Simulation summary

1. Ba2 O6 Pb1 Sn1 [P4/mmm], 1/1 superlattice: SevenNet-l3i5 (machine-learned potential) isotropic shear modulus μ (Hill approximation) 71.58 GPa, Young's modulus (Voigt–Reuss–Hill average) 178.0 GPa, polycrystalline Poisson's ratio ν (Hill average) 0.244, aggregate compressional wave velocity VP 5.343 km/s, polycrystalline transverse sound velocity 3.111 km/s, Debye temperature ΘD from the average sound velocity 410.9 K
2. Hf3 Ni2 Pt4 Zr3 [Pm], 1/1 superlattice: SevenNet-l3i5 (machine-learned potential) bulk modulus 149 GPa
3. TiMnCo4Sn2 [P4/nmm], 2 + 2 superlattice: GGA-PBEsol mean atomic volume 13 Å³/atom
4. Fe1 Ru1 V2 [Pmma], 4/4 superlattice: GGA-PBEsol mean atomic volume 12 Å³/atom
5. Ge1 S4 Si1 [I-4], 1/1 superlattice: GGA-PBEsol isotropic shear modulus μ (Hill approximation) 16.58 GPa, Young's modulus (Voigt–Reuss–Hill average) 40.39 GPa, max. Γ phonon freq. (computed cell) 522.6 cm^-1, polycrystalline Poisson's ratio ν (Hill average) 0.218, aggregate compressional wave velocity VP 4.042 km/s, polycrystalline transverse sound velocity 2.427 km/s
6. Br2 Cl1 Cs1 Sn1 [Amm2]: GGA-PBEsol enthalpy of formation -1.4 eV per atom
7. Au2 In2 Sb1 [P-3m1]: r²SCAN electronic density of states near the Fermi level (within about 0.4 eV) 0.377 states/eV per atom
8. Co1 Cu2 [Cmcm]: EAM (force field) Debye temperature ΘD from the average sound velocity 368.6 K